Compound; Method; Remark; Upper-limit estimate of log10(k_∞ / s⁻¹) at T = 200 °C; Upper-limit estimate of log10(k_∞ / s⁻¹) at T = 300 °C; Upper-limit estimate of log10(k_∞ / s⁻¹) at T = 400 °C
gas-phase reaction Ag(allyl) → Ag + allyl; a collision-limit estimate on ωB97M-V//PBE0-D3(BJ); not checked against measurements; 1.9; 4.3; 5.9